{"formula": "Al3P2As", "sg": "Imm2", "case": "(010) surface, 5.9 Å film", "xc": "WC", "electron affinity [eV]": 5.2}
{"formula": "(10-10)-oriented δ′-NbN surface", "case": "5.1 Å thick film", "xc": "PBEsol", "D(E) averaged from about 0.2 eV below to about 0.2 eV above EF [states/eV per atom]": 0.772}
{"formula": "Zn₂GeSiN₄", "sg": "P2₁", "xc": "PET-OMat-S (machine-learned potential)", "E_form [eV/atom]": -0.5}
{"formula": "MgCd₄ZnSe₆", "sg": "Pm", "case": "tellurium-on-selenium substitution (Te(Se)) (site 2 of 6), 1/12 substitution", "xc": "PBEsol+D3(BJ)", "remark": "doubtful: it includes the strain energy of another functional's geometry", "substitutional energy [eV]": 0.7}
{"formula": "(11-20)-oriented wurtzite AlAs surface", "case": "8.1 Å thick film", "xc": "PBEsol", "ionization energy [eV]": 5.5, "experiment": "AlAs (F-43m): ionisation energy 6 eV"}
{"formula": "Fe", "case": "(110) film, about 10 Å thick", "xc": "PBE", "net magnetization [μ_B/atom]": 2.4}
{"formula": "Te₅Se₃", "sg": "Pm-3m", "xc": "LDA", "D(E) averaged from about 0.4 eV below to about 0.4 eV above EF [states/eV per atom]": 0.555}
{"formula": "(010)-oriented PdNiSi₂ surface", "sg": "Pmmn", "case": "4.9 Å thick film", "xc": "PBEsol", "D(E) averaged from about 0.2 eV below to about 0.2 eV above EF [states/eV per atom]": 0.460}
{"formula": "Pb₂ZrTiO₆", "sg": "P4mm", "xc": "mBJ", "remark": "doubtful", "CBM effective mass [m_e]": 1.18}
{"formula": "AlBN2", "sg": "P3m1", "case": "(11-20) surface, 4.3 Å film", "xc": "PBE", "mean NN distance [angstrom]": 1.578, "film thickness (nucleus to nucleus) [angstrom]": 3.074, "separation of the closest pair of atoms [angstrom]": 1.430}
{"formula": "In₂AlGaS₆", "sg": "R3", "xc": "r2SCAN", "atomic volume [Å³ per atom]": 20}
{"formula": "(001)-oriented LuNi₄P₂ surface", "sg": "P4₂/mnm", "case": "8.9 Å thick film", "xc": "r2SCAN", "D(E) averaged from about 0.2 eV below to about 0.2 eV above EF [states/eV per atom]": 0.706}